Computed values

[DFT (r2SCAN)] Mg21Ta10N30 in No. 1: volume per atom = 11 Å^3/atom